Simulation summary

Within PBEsol on HSE06 geometries, Fe(Hf) in monoclinic HfO₂ (charge +1, spin 5/2, about C1 symmetry, nucleus: Fe with 6 O at 1.80 to 2.21 Å, part of the defect and with the most spin) (remark: transition-metal guests' couplings missed their lab check; not a gapped ground state in this method; the orbital term is left out, and may be large) is found to have an isotropic ⁵⁷Fe hyperfine coupling a of -9.93 MHz and an axial ⁵⁷Fe hyperfine coupling b (A∥ = a + 2b) of 2.86 MHz.
the reaction SiHF2* → SiF2* + H* on Ir(211) was studied in optB88-vdW//rev-vdW-DF2 (remark: the same calculation in rev-vdW-DF2 missed its lab check; the saddle is mainly another motion than the bond's breaking), where its activation barrier from the adsorbed reactant equals 0.05 eV.
Ta_5 on clean TiN(100) (unreacted with the surface) was studied in r2SCAN+rVV10 (remark: this method missed its lab check; the program warned about an electronic state), where its energy of the heaped or upright form less the flat-lying form equals -0.09 eV.
Within r2SCAN+rVV10, interstitial hydrogen within the layer of free-standing single-layer 2H-MoS₂ (remark: depends on the cell's size; the same atoms are lower as another defect; such values missed their lab check) is found to have a transition level above valence band (0/-1) of 2.01 eV, a transition level below conduction band (0/-1) of -0.24 eV and a transition level relative to the vacuum level (0/-1) of -4.15 eV.
Within ωB97M-V//r2SCAN+rVV10, MeCHO adsorbed on amorphous SiO2 with 2.1 OSiMe3 and 2.1 OH per nm² (coverage 0.69 per nm², intact) (remark: not checked against measurements; distant slab atoms move, so it may depend on the cell's size; one small patch, and a learned potential made the glass; the surface is metastable, as it has a lower form; at best metastable, as a reacted form is lower in r2SCAN+rVV10) is found to have an adsorption energy (negative if bound) of -0.63 eV.
An O atom (of a hydroxyl; neighbours Zn at 1.86 Å (which has 3 O), Zn at 1.96 Å (5 O); H at 0.983 Å; 0.98 Å from the defect) at interstitial H (charge +1; as a hydroxyl; nearest metals Zn at 2.3 Å, Zn at 2.4 Å, Ga at 2.5 Å, Ga at 2.8 Å and In at 3.2 Å) in non-crystalline InGaZnO₄ formed by cooling at 270 kelvin per picosecond was studied in LAK on r2SCAN geometries (remark: such values missed their lab check; a learned potential made the glass), where its quadrupole coupling C_Q of ¹⁷O equals 6.10 MHz and its field-gradient asymmetry η equals 0.45.
a single Cu adatom on one layer of pseudomorphic Ru on Ta(110) was studied in RPBE (remark: not checked against measurements; the clean slab's structure differs between functionals; the added element's arrangement is assumed), where its hopping diffusion barrier in the easiest direction equals 0.565 eV.
Within DD-PBE0 on r2SCAN geometries, an extra Cu atom in amorphous MgSiO3 (charge +1, mean over cells) (remark: not checked against measurements; a learned potential made the glass) is found to have a barrier to migrate 10 Å from its lowest site of 1.79 eV.
wurtzite AlN co-doped with Li (4.17% of cation sites) and P (4.17% of cation sites) (stress-free, one quasi-random Al44Li2P2N48 cell, single domain) was studied in LDA (remark: the same calculation in r2SCAN+rVV10 missed its lab check), where its piezoelectric constant d33 equals 6.4 pm/V, its piezoelectric constant d31 equals -2.7 pm/V, its piezoelectric constant d15 equals -3.2 pm/V and its piezoelectric constant d33,f of a clamped film (along c) equals 4.78 pm/V.
The reaction C3H9OSi* + H* → C3H10OSi at a full inhibitor layer of (dimethylamino)trimethylsilane (bound by SiMe3(NMe2) + H* → SiC3H9* + C2H7N; 2.5 per nm²) on amorphous Si₂N₂O surface model with NH₂, OH and NH groups at respective areal densities of 1.7, 3.4 and 3.4 nm⁻² (1.18 nm² cell) was studied in r2SCAN+rVV10 (remark: this method missed its lab check on layers' densities and losses; from a constrained structure, not a true saddle; its edge-sharing tetrahedra may be unusually reactive; one patch of a glass that a learned potential made; the slab has a lower form), where its activation barrier equals 3.70 eV.
Within r2SCAN+rVV10, O-deficient, Gd-doped monoclinic Hf₀.₅Zr₀.₅O₂ (P21/c), 6.25% of cation sites holding Gd and 1.56% of O sites empty for charge neutrality (clamped to the polar phase's (001) plane at +1% biaxial strain, in its own lowest orientation, one quasi-random Hf15Zr15Gd2O63 cell) is found to have an effective coordination number of Gd of 6.8, a mean bond length of Gd of 2.301 Å, an effective coordination number of Hf of 6.6, a mean bond length of Hf of 2.130 Å, an effective coordination number of Zr of 6.6 and a mean bond length of Zr of 2.145 Å.
Within r2SCAN+rVV10, the reaction HF(g) → HF(surface, split or whole) on initially pristine α-Al₂O₃(0001) with HF adsorbed at 5.1 nm⁻² (1.37 nm² cell) (remark: not checked against measurements; a rebuilt layer, which a real surface needn't reach) is found to have a mean reaction energy (from zero up to this coverage) of -2.33 eV and a mean reaction energy (from 2.9 per nm² up to this coverage) of -2.27 eV.
polar orthorhombic (Pca21) ZrO2 with Al on 6.25% of the cation sites, compensating vacancies on 1.56% of the O sites and uncompensated vacancies on 1.56% of the O sites (stress-free, one quasi-random Zr30Al2O62 cell) was studied in r2SCAN+rVV10, where its mean Born effective charge of Al equals 3.38 e, its mean Born effective charge of Zr equals 5.26 e and its mean Born effective charge of O equals -2.65 e.
Within LDA, Al-doped rutile TiO₂ with 2 Al replacing Ti and 1 O vacancy per 8 formula units (lowest arrangement found, (101) film at -1% biaxial strain, space group P1, the ideal rutile cell's axes, single domain at 0 K and fixed strain) (remark: the same calculation in r2SCAN+rVV10 missed its lab check; undoped rutile TiO2 comes out much too soft) is found to have a mean static permittivity of 42.8, a static permittivity normal to the film of 57.7, a static permittivity along a of 33.0, a static permittivity along b of 32.5 and a static permittivity along c of 62.7.
Within RPBE//r2SCAN+rVV10, the reaction O-H* + MoO2Cl2 → O-MoO2Cl* + HCl (first ligand exchange) on hydroxyl-terminated β-Ga₂O₃(010), 5.8 terminal OH and 5.8 bridging OH per nm² (1.37 nm² cell) (remark: r2SCAN+rVV10 missed its lab check on barriers; a higher saddle may lie on the way) is found to have an activation barrier (from the adsorbed state) of 0.95 eV, a transition-state energy (relative to the separated reactants) of 0.83 eV and a reverse barrier (from the adsorbed products) of 0.50 eV.
Within LDA, the tetragonal (P42/nmc) phase of ZrO₂ doped with Sr on 3.12% of cation sites, with 1.56% of the O sites vacant for charge compensation (clamped to the polar phase's (111) plane at -2% biaxial strain, in its own lowest orientation, one quasi-random Zr31SrO63 cell) (remark: not checked against measurements) is found to have a mean optical permittivity of 5.52.
Within transition-state theory on r2SCAN+rVV10, bis(diethylamino)silane adsorbed on a full inhibitor layer of aniline (bound by aniline → C6H6N* + ½ H2; 2.6 per nm²), less one molecule per cell, on bare Mo(110) (1.54 nm² cell, gas at 10 Pa) (remark: not checked against measurements; with estimated vibrations) is found to have a log10 of the equilibrium fractional coverage by the intact molecule, ignoring reactions (250 °C) of 0.0.
N(Ga) in GaN (charge +2, Cs symmetry, local vibrational mode: the 6th highest of 7, mostly of atoms other than the defect's N, in a phonon gap) was studied in r²SCAN, where its share of the mode's kinetic energy (on a nearby N) equals 0.28, its share of the mode's kinetic energy (on an N 1.30 Å from the defect's N) equals 0.16, its share of the mode's kinetic energy (on an N 1.41 Å from the defect's N, the higher in share of 2 such) equals 0.15, its share of the mode's kinetic energy (on an N 1.41 Å from the defect's N, the lower in share of 2 such) equals 0.15, its share of the mode's kinetic energy (on a nearby Ga, the higher in share of 2 such) equals 0.06 and its share of the mode's kinetic energy (on a nearby Ga, the lower in share of 2 such) equals 0.06.
The band of the bend of SiH bonded to Ge and two Si (2 modes per cell) at the reacting site after the step H* + H* → H2(g) (with one atom from each of two neighbouring top atoms that aren't dimerised (SiH-H and GeH-H); each site atom also has an outer H) on hydrogen-covered 2×1 silicon (001) surface (2.4 nm² cell) was studied in GGA-PBEsol (remark: not checked against measurements; the product may have lower forms), where its infrared intensity (per cell, field normal to the surface) equals 0.1 km/mol.
Within r2SCAN+rVV10//rev-vdW-DF2, solid Ga(hfac)(Me)2 (molecular crystal, space group I41/a, 8 formula units per primitive cell, hypothetical packing copied from the In analogue, an ordered model of a disordered crystal) (remark: the same calculation in rev-vdW-DF2 missed its lab check on differences between like compounds) is found to have a static sublimation energy (no vibrations) of 81.8 kJ/mol and a sublimation enthalpy at 298 K (estimated as the static energy minus 2RT) of 76.9 kJ/mol.
Within RPBE//r2SCAN+rVV10, the reaction B2H6(g) → BH3* + BH3(g) (dissociative adsorption; one BH3 stays on the Ge rest atom) at an adatom and the nearest rest atom (bare Ge and bare Ge) on clean Ge(111)-(2×2) with adatoms (1.66 nm² cell) (remark: not checked against measurements) is found to have an adsorption energy before reaction (negative if bound) of 0.16 eV and a reaction energy (from the separated reactants to the separated products) of 1.08 eV.
the reaction Ru(EtCp)(dmpd)* + O* → Ru(cyclo[C(CH2CH2)CHCHCHCH])(dmpd)* + OH* on Ru(10-11) (dmpd: 2,4-dimethylpentadienyl) was studied in harmonic transition-state theory on r2SCAN+rVV10//rev-vdW-DF2 (remark: the same calculation in rev-vdW-DF2 missed its lab check on barriers), where its log10 of the forward rate constant in s⁻¹ (200 °C, per site at unit coverages) equals -3.4, its log10 of the forward rate constant in s⁻¹ (300 °C, per site at unit coverages) equals -0.7, its log10 of the forward rate constant in s⁻¹ (400 °C, per site at unit coverages) equals 1.3 and its log10 of the backward rate constant in s⁻¹ (300 °C, per site at unit coverages) equals -28.1.
Within r²SCAN, a Zn atom (bonded to 4 O; 1.86 Å from the defect) at an O vacancy (charge +2; the missing O was bonded to 4 Zn; nearest metals Zn at 1.9 Å, Zn at 2.3 Å, Zn at 2.3 Å, Zn at 2.6 Å and Zn at 3.1 Å) in amorphous In-Zn-O with In:Zn = 1:5 (remark: such values missed their lab check; a learned potential made the glass) is found to have a quadrupole coupling C_Q of ⁶⁷Zn of -35.0 MHz and a field-gradient asymmetry η of 0.54.
Within HSE06 + Boltzmann transport with a constant relaxation time, NbSn₂ (space group Fddd, No. 70) (r2SCAN structure, axes a < b < c) (remark: the same calculation in r2SCAN missed its lab check on Hall coefficients for a constant mean free path; a component's sign depends on the scattering that is assumed) is found to have an ordinary weak-field Hall coefficient at 295 K (negative if electron-like) (field along a) of -6.71 ×10⁻¹⁰ m³/C, an ordinary weak-field Hall coefficient at 295 K (negative if electron-like) (field along b) of -5.66 ×10⁻¹⁰ m³/C, an ordinary weak-field Hall coefficient at 295 K (negative if electron-like) (field along c) of -8.09 ×10⁻¹⁰ m³/C and an ordinary weak-field Hall coefficient at 295 K (negative if electron-like) (averaged over directions) of -6.82 ×10⁻¹⁰ m³/C.
Mg_Ti substitutional defect in amorphous TiSi (mean over sites) was studied in PBEsol on r2SCAN geometries (remark: not checked against measurements; a learned potential made the glass; sites were chosen for an easy hop of the host's atom), where its barrier to hop into a neighbouring Ti vacancy equals 0.42 eV.
Within rev-vdW-DF2, SiClN(CH3)2 adsorbed on Ni/Si-terminated NiSi(010) (axes b < a < c) is found to have a shortest bond from adsorbate N to surface Si of 1.95 Å, a shortest bond from adsorbate Si to surface Ni of 2.25 Å, a shortest bond from adsorbate Si to surface Si of 2.37 Å, a longest C-N bond length within the adsorbate of 1.50 Å, a N-Si bond length within the adsorbate of 1.94 Å and a Si-Cl bond length within the adsorbate of 2.11 Å.
Within rev-vdW-DF2, O₂* on Si-terminated tetragonal MoSi₂(112) with O* preadsorbed at 7.3 nm⁻² (1.24 nm² cell) (remark: the surface itself rearranges; the layer rearranges into a lower form than its reference; an adsorbed state may be short-lived; it may split as it lands; the layer has a lower arrangement that the search missed; may include a further rebuilding of the surface) is found to have a net Bader charge on the adsorbate of -1.58 e, a work function change on adsorption of 0.35 eV and a highest harmonic wavenumber of the adsorbate of 839 cm-1.
Within a collision-limit estimate on CCSD(T)//PBE0-D3(BJ), the gas-phase reaction AsH2(OH) → AsH2 + OH (remark: not checked against measurements) is found to have a log10 of an upper bound on the high-pressure rate constant in s⁻¹ (200 °C) of -17.3, a log10 of an upper bound on the high-pressure rate constant in s⁻¹ (300 °C) of -11.3 and a log10 of an upper bound on the high-pressure rate constant in s⁻¹ (400 °C) of -7.0.
SiBr3Cl adsorbed on Si-terminated NbSi2(10-12) was studied in optB88-vdW//rev-vdW-DF2 (remark: the same calculation in rev-vdW-DF2 missed its lab check on binding energies), where its harmonic free energy of adsorption at 10 Pa (200 °C) equals 0.69 eV, its harmonic free energy of adsorption at 10 Pa (300 °C) equals 0.95 eV and its harmonic free energy of adsorption at 10 Pa (400 °C) equals 1.20 eV.
the gas-phase reaction Al(CH3CH(CH3)O)(N(CH3)2)2 → AlH(CH3CH(CH3)O)(N(CH3)2) + CH3NCH2 was studied in CCSD(T)//PBE0-D3(BJ) (remark: not checked against measurements), where its reaction enthalpy at 298 K equals 161.7 kJ/mol.
CH₃CHO* → CH₃CO* + H* on Co/Si-terminated CoSi₂(110) was studied in harmonic transition-state theory on RPBE//rev-vdW-DF2, where its log10 of the forward rate constant in s⁻¹ (200 °C) equals 5.8, its log10 of the forward rate constant in s⁻¹ (300 °C) equals 7.1, its log10 of the forward rate constant in s⁻¹ (400 °C) equals 8.0, its log10 of the backward rate constant in s⁻¹ (300 °C, per site at unit coverages) equals 9.4 and its log10 of the reaction probability per collision from the gas (300 °C) equals -3.4.
Within PBEsol ΔSCF on r2SCAN geometries, a W atom (bonded to 4 O at 1.95 to 2.09 Å and 3 W at 2.67 to 3.29 Å; bonded to the added O; in the electrode's outer plane that the polarization points away from) at interstitial O (in the electrode's outer plane that the polarization points away from) in a stack of orthorhombic-phase Hf₀.₅Zr₀.₅O₂ layer contacted on both sides by W(001), with oxygen added at 6.0 atoms nm⁻² (remark: atoms' shifts narrowly missed their lab check; one small model of the interface; the stack has a lower, rebuilt form) is found to have a core-level W 4f7/2 binding energy (from the Fermi level, calibrated to one measured line) of 32.42 eV, a core-level W 4f binding-energy shift (relative to the mean line inside the electrode without the defect) of 1.37 eV, an initial-state part of the W 4f shift (relative to the mean line inside the electrode without the defect) of 1.50 eV and a final-state (screening) part of the W 4f shift (relative to the mean line inside the electrode without the defect) of -0.13 eV.